## H-passivated Si(100)-2×1 (one H on every dimer atom) after H-to-F exchange at an areal density of 5.1 nm⁻², recoil ejection of SiF from the surface, kick along the outward normal to the group SiF as a whole, which has 3 Si-Si bonds to the surface and whose Si lies 1.52 Å below the highest atom, 1.18 nm² cell at 0 K, one trajectory after a recoil of 8.61 eV
r2SCAN molecular dynamics results
F$_{restoring}$ on SiF at t = 100.3 fs: 0.73 eV/Å
F$_{restoring}$ on SiF at t = 125.8 fs: 0.49 eV/Å